An O atom (bonded to 1 In, 1 Ga and 1 Zn; 3.00 Å from the defect) at an O vacancy (charge +2; the missing O was bonded to 2 Ga and 2 Zn; nearest metals Zn at 1.8 Å, Zn at 2.5 Å, Ga at 2.5 Å, Ga at 2.6 Å and Zn at 3.5 Å) in low-density amorphous structure of InGaZnO₄ at 5.24 grams per cubic centimetre was studied in HSE06 on r²SCAN geometries (remark: such values missed their lab check; a learned potential made the glass; includes a lasting rearrangement of the glass), where its ¹⁷O C_Q equals 3.33 MHz. An O atom (bonded to 1 In, 1 Ga and 1 Zn at 1.84 to 2.06 Å) in amorphous indium gallium zinc oxide with an atomic ratio of In:Ga:Zn = 3:1:2 (non-defective cell, melt-quench realization 5) was studied in HSE06 on r²SCAN geometries (remark: such values missed their lab check; a learned potential made the glass), where its ¹⁷O C_Q equals 5.79 MHz.